First-principles data

Within r2SCAN+SOC, C16H14Cl3N3O (P-1) is found to have a r2SCAN band gap with spin-orbit coupling of 2.28 eV.

Within DFT-r2SCAN, PrFeSi (P4/nmm, tetragonal) is found to have a ρλ product along the least favorable axis of 33.9 ×10⁻¹⁶ Ω m².

Within r2SCAN+rVV10, Tl2CaThSe4 (P2/m, monoclinic) is found to have an average Bader volume of Tl of 31.5 Å^3, an average Bader volume of Ca of 14.1 Å^3, an average Bader volume of Th of 22.2 Å^3 and an average Bader volume of Se of 35.5 Å^3.

HfZr2Ga9 (P4/mmm, tetragonal) was studied in DFT-r2SCAN, where its per-atom electron population of the occupied Hf(5d) states equals 3.3, its E_F-referenced center of mass of the occupied Hf 5d partial DOS equals -3.24 eV, its per-atom electron population of the occupied Zr(4d) states equals 3.3, its E_F-referenced center of mass of the occupied Zr 4d partial DOS equals -3.01 eV, its per-atom electron population of the occupied Ga(4s) states equals 1.1 and its E_F-referenced center of mass of the occupied Ga 4s partial DOS equals -6.85 eV.